When the (011) surface of PbPdO2 (Imma) is calculated with DFT-r2SCAN, the ΔE_ads of undissociated H2 at the r²SCAN level is -0.56 eV.